Simulation summary

r²SCAN predicts that TaN (Fm-3m) (in shear on (001) along [110], other stresses relaxed) (remark: in r2SCAN the structure is unstable, or nearly so, even before it's strained) has a separation of the tantalum–nitrogen neighbours most extended by the load when sheared to 0% strain of 2.198 angstrom, a separation of the tantalum–nitrogen neighbours most extended by the load when sheared to 1.4% strain of 2.198 angstrom, a separation of the tantalum–nitrogen neighbours most extended by the load when sheared to 3.5% strain of 2.199 angstrom, a separation of the tantalum–nitrogen neighbours most extended by the load when sheared to 7% strain of 2.204 angstrom, a separation of the tantalum–nitrogen neighbours most extended by the load when sheared to 10.5% strain of 2.213 angstrom and a separation of the tantalum–nitrogen neighbours most extended by the load when sheared to 14% strain of 2.224 angstrom.